Calculated properties

crystal	system	theory	remark	result
amorphous In-Ga-Zn oxide (In:Ga:Zn = 1:3:6)	O atom (neighbours Zn at 1.96 Å (which has 4 O), In at 2.05 Å (5 O), Zn at 2.09 Å (5 O), Zn at 2.27 Å (4 O); 2.55 Å from the defect) at interstitial H (charge -1; as H on metal; nearest metals Zn at 1.6 Å, Zn at 1.7 Å, Ga at 2.3 Å, Zn at 2.8 Å and In at 3.1 Å)	LAK on r2SCAN geometries	such values missed their lab check; a learned potential made the glass; usually not the lowest form at this charge	C_Q(¹⁷O) -3.26 MHz; η (EFG) 0.54
amorphous InGaZnO4 (cooled at 270 K/ps)	O atom (bonded to 2 In and 1 Ga; 3.01 Å from the defect) at interstitial H (charge +1; as a hydroxyl; nearest metals Zn at 2.6 Å, Ga at 2.7 Å, In at 2.7 Å, Zn at 2.7 Å and Zn at 2.8 Å)	LAK on r2SCAN geometries	such values missed their lab check; a learned potential made the glass	C_Q(¹⁷O) 5.21 MHz
amorphous In-Ga-Zn oxide (In:Ga:Zn = 1:4:1)	O atom (bonded to 2 In and 2 Ga; to 1 In and 2 Ga without the defect; 3.28 Å from the defect) at an O vacancy holding one H (charge -1; as H on metal; the missing O was bonded to 3 Ga; nearest metals Ga at 1.8 Å, Ga at 2.0 Å, Ga at 2.3 Å, In at 2.8 Å and Ga at 2.9 Å)	HSE06 on r2SCAN geometries	such values missed their lab check; a learned potential made the glass; metals trap two of the electrons, and in HSE06 such forms are almost never as stable as charge +1; includes a lasting rearrangement of the glass	C_Q(¹⁷O) 4.37 MHz
amorphous ternary oxide containing indium and gallium in a mole ratio of 2 to 1	O atom (bonded to 4 In; 3.17 Å from the defect) at an O vacancy (charge +2; the missing O was bonded to 3 In and 1 Ga; nearest metals In at 2.1 Å, Ga at 2.1 Å, In at 2.4 Å, In at 2.7 Å and Ga at 3.1 Å)	r²SCAN	such values missed their lab check; a learned potential made the glass	C_Q(¹⁷O) 2.04 MHz; η (EFG) 0.62
amorphous ternary oxide containing indium and zinc in a mole ratio of 1 to 3	O atom (bonded to 4 Zn; 3.63 Å from the defect) at an O vacancy (charge +2; the missing O was bonded to 1 In and 3 Zn; nearest metals Zn at 1.9 Å, In at 2.6 Å, Zn at 2.7 Å, Zn at 2.7 Å and Zn at 3.1 Å)	HSE06 on r2SCAN geometries	such values missed their lab check; a learned potential made the glass	C_Q(¹⁷O) -2.38 MHz
amorphous ternary oxide containing indium and gallium in a mole ratio of 1 to 1	O atom (bonded to 1 In and 2 Ga; 2.68 Å from the defect) at interstitial H (charge -1; as a hydroxyl; nearest metals Ga at 2.4 Å, In at 2.6 Å, Ga at 2.9 Å, Ga at 3.0 Å and Ga at 3.1 Å)	r²SCAN	such values missed their lab check; a learned potential made the glass; metals trap two of the electrons, and in HSE06 such forms are almost never as stable as charge +1; includes a lasting rearrangement of the glass	C_Q(¹⁷O) 5.56 MHz; η (EFG) 0.36
amorphous oxide with a metal composition of In:Ga:Zn = 3:2:1	O atom (bonded to 1 In, 1 Ga and 1 Zn; 3.61 Å from the defect) at interstitial H (charge +1; as a hydroxyl; nearest metals Zn at 2.4 Å, Ga at 2.5 Å, In at 2.6 Å, In at 2.9 Å and Ga at 3.0 Å)	r²SCAN	such values missed their lab check; a learned potential made the glass	C_Q(¹⁷O) 4.44 MHz; η (EFG) 0.67
amorphous In-Zn oxide (In:Zn = 1:2)	O atom (bonded to 3 In and 1 Zn at 2.13 to 2.21 Å), defect-free, quenched sample 1	r²SCAN	such values missed their lab check; a learned potential made the glass	C_Q(¹⁷O) 2.38 MHz; η (EFG) 0.09
amorphous In-Ga-Zn oxide (In:Ga:Zn = 3:1:1)	O atom (bonded to 2 In and 1 Zn at 1.95 to 2.12 Å), defect-free, quenched sample 4	r²SCAN	such values missed their lab check; a learned potential made the glass	C_Q(¹⁷O) 5.05 MHz; η (EFG) 0.60
amorphous ternary oxide containing gallium and zinc in a mole ratio of 1 to 1	O atom (neighbours Ga at 1.84 Å (which has 4 O), Zn at 1.92 Å (4 O), Zn at 2.10 Å (4 O), Zn at 2.21 Å (4 O); 2.52 Å from the defect) at interstitial H (charge -1; as H on metal; nearest metals Zn at 1.7 Å, Zn at 1.8 Å, Ga at 2.5 Å, Zn at 3.1 Å and Ga at 3.3 Å)	LAK on r2SCAN geometries	such values missed their lab check; a learned potential made the glass; usually not the lowest form at this charge	C_Q(¹⁷O) -4.07 MHz; η (EFG) 0.28
amorphous In-Ga-Zn oxide (In:Ga:Zn = 3:1:2)	O atom (bonded to 1 In and 2 Ga; 2.80 Å from the defect) at interstitial H (charge -1; as H on metal; nearest metals Ga at 1.8 Å, In at 1.8 Å, Zn at 2.9 Å, In at 3.0 Å and In at 3.3 Å)	LAK on r2SCAN geometries	such values missed their lab check; a learned potential made the glass; usually not the lowest form at this charge	C_Q(¹⁷O) 4.89 MHz
amorphous oxide with a metal composition of In:Ga:Zn = 1:2:1	O atom (bonded to 1 In and 2 Ga at 1.85 to 2.19 Å), sample 2, generated by quenching, no defect introduced	r²SCAN	such values missed their lab check; a learned potential made the glass	C_Q(¹⁷O) 4.52 MHz; η (EFG) 0.53
amorphous ternary oxide containing indium and gallium in a mole ratio of 3 to 1	O atom (bonded to 2 In and 1 Ga; to 2 In and 2 Ga without the defect; 2.57 Å from the defect) at an O vacancy holding one H (charge -1; as H on metal; the missing O was bonded to 3 In and 1 Ga; nearest metals In at 2.1 Å, Ga at 2.2 Å, In at 2.5 Å, In at 2.7 Å and In at 3.7 Å)	HSE06 on r2SCAN geometries	such values missed their lab check; a learned potential made the glass; it may ionize in a larger cell; metals trap two of the electrons, and in HSE06 such forms are almost never as stable as charge +1	C_Q(¹⁷O) 5.70 MHz
amorphous ternary oxide containing gallium and zinc in a mole ratio of 1 to 5	O atom (bonded to 4 Zn at 1.97 to 2.03 Å), sample 1, generated by quenching, no defect introduced	r2SCAN with semicore states	such values missed their lab check; a learned potential made the glass	C_Q(¹⁷O) 3.86 MHz
amorphous In2O3 (a-In2O3)	O atom (bonded to 4 In; 3.73 Å from the defect) at interstitial H (charge -1; as H on metal; nearest metals In at 1.9 Å, In at 2.0 Å, In at 2.9 Å, In at 3.1 Å and In at 3.1 Å)	HSE06 on r2SCAN geometries	such values missed their lab check; a learned potential made the glass; usually not the lowest form at this charge	C_Q(¹⁷O) -1.87 MHz
amorphous Ga2O3 (a-Ga2O3)	O atom (bonded to 3 Ga; 2.25 Å from the defect) at interstitial H (charge +1; as a hydroxyl; nearest metals Ga at 2.3 Å, Ga at 2.3 Å, Ga at 2.8 Å, Ga at 2.8 Å and Ga at 3.2 Å)	LAK on r2SCAN geometries	such values missed their lab check; a learned potential made the glass	C_Q(¹⁷O) 6.17 MHz
amorphous oxide with a metal composition of In:Ga:Zn = 2:1:1	O atom (bonded to 3 In and 1 Zn; 3.47 Å from the defect) at interstitial H (charge +1; as a hydroxyl; nearest metals In at 2.6 Å, In at 2.8 Å, Ga at 2.8 Å, In at 2.9 Å and Ga at 3.1 Å)	LAK on r2SCAN geometries	such values missed their lab check; a learned potential made the glass	C_Q(¹⁷O) 3.19 MHz
amorphous oxide with a metal composition of In:Ga:Zn = 2:3:1	O atom (bonded to 2 In, 1 Ga and 1 Zn; 3.00 Å from the defect) at an O vacancy holding two H (charge 0; as two H on metals; the missing O was bonded to 1 In and 2 Ga; nearest metals Ga at 1.8 Å, In at 2.1 Å, Ga at 2.5 Å, Zn at 3.3 Å and Ga at 3.4 Å)	LAK on r2SCAN geometries	such values missed their lab check; a learned potential made the glass	C_Q(¹⁷O) -2.89 MHz
amorphous oxide with a metal composition of In:Ga:Zn = 2:1:2	O atom (bonded to 2 In and 2 Zn at 1.96 to 2.25 Å), sample 1, generated by quenching, no defect introduced	LAK on r2SCAN geometries	such values missed their lab check; a learned potential made the glass	C_Q(¹⁷O) -2.53 MHz
amorphous oxide with a metal composition of In:Ga:Zn = 2:2:1	O atom (of a hydroxyl; neighbours Zn at 2.01 Å (which has 4 O), In at 2.14 Å (6 O), In at 2.54 Å (6 O); H at 0.981 Å; 0.98 Å from the defect) at interstitial H (charge -1; as a hydroxyl; nearest metals Zn at 2.5 Å, In at 2.7 Å, Zn at 2.7 Å, In at 3.0 Å and Ga at 3.1 Å)	LAK on r2SCAN geometries	such values missed their lab check; a learned potential made the glass; metals trap two of the electrons, and in HSE06 such forms are almost never as stable as charge +1	C_Q(¹⁷O) -5.99 MHz; η (EFG) 0.36
amorphous oxide with a metal composition of In:Ga:Zn = 5:1:6	O atom (bonded to 1 In and 3 Zn; 3.81 Å from the defect) at interstitial H (charge -1; as a hydroxyl; nearest metals Zn at 2.3 Å, Zn at 2.3 Å, Zn at 2.5 Å, In at 2.6 Å and Ga at 2.7 Å)	HSE06 on r2SCAN geometries	such values missed their lab check; a learned potential made the glass; it may ionize in a larger cell; metals trap two of the electrons, and in HSE06 such forms are almost never as stable as charge +1; includes a lasting rearrangement of the glass	C_Q(¹⁷O) 1.60 MHz
amorphous In-Ga-Zn oxide (In:Ga:Zn = 1:1:4)	O atom (bonded to 1 In and 3 Zn at 1.97 to 2.21 Å), defect-free, quenched sample 2	LAK on r2SCAN geometries	such values missed their lab check; a learned potential made the glass	C_Q(¹⁷O) -2.30 MHz
amorphous In-Ga-Zn oxide (In:Ga:Zn = 4:1:1)	O atom (bonded to 3 In and 1 Ga; to 2 In and 1 Ga without the defect; 3.00 Å from the defect) at an O vacancy holding two H (charge +2; as one H on metal and a hydroxyl; the missing O was bonded to 4 In; nearest metals In at 2.1 Å, In at 2.2 Å, In at 2.3 Å, In at 2.7 Å and In at 3.6 Å)	r²SCAN	such values missed their lab check; a learned potential made the glass; includes a lasting rearrangement of the glass	C_Q(¹⁷O) 4.09 MHz; η (EFG) 0.65
amorphous In-Ga-Zn oxide (In:Ga:Zn = 4:2:3)	O atom (bonded to 1 In and 3 Zn at 1.95 to 2.19 Å), defect-free, quenched sample 6	r2SCAN with semicore states	such values missed their lab check; a learned potential made the glass	C_Q(¹⁷O) -1.14 MHz
amorphous oxide with a metal composition of In:Ga:Zn = 1:1:2	O atom (bonded to 3 In and 1 Zn at 1.88 to 2.48 Å), sample 2, generated by quenching, no defect introduced	LAK on r2SCAN geometries	such values missed their lab check; a learned potential made the glass	C_Q(¹⁷O) 3.63 MHz
amorphous oxide with a metal composition of In:Ga:Zn = 2:1:3	O atom (bonded to 1 In, 1 Ga and 2 Zn; to 1 Ga and 2 Zn without the defect; 2.83 Å from the defect) at an O vacancy (charge +2; the missing O was bonded to 1 In, 1 Ga and 2 Zn; nearest metals Zn at 2.1 Å, Zn at 2.1 Å, In at 2.4 Å, Ga at 2.6 Å and In at 3.0 Å)	r²SCAN	such values missed their lab check; a learned potential made the glass	C_Q(¹⁷O) -2.18 MHz; η (EFG) 0.52
amorphous oxide with a metal composition of In:Ga:Zn = 10:1:1	O atom (bonded to 4 In at 2.15 to 2.30 Å), sample 3, generated by quenching, no defect introduced	r2SCAN with semicore states	such values missed their lab check; a learned potential made the glass	C_Q(¹⁷O) 1.27 MHz